An arsenic-on-gallium antisite complexed with carbon at the arsenic position (As_Ga–C_As) in zinc-blende gallium monoarsenide [No. 216] (0 charge state, C_3v configuration) was studied in r2SCAN, where its d(C–As) at the defect (64-atom host supercell, 1 k-point) equals 2.059 Å and its total spin moment m_spin equals 1 μ_B.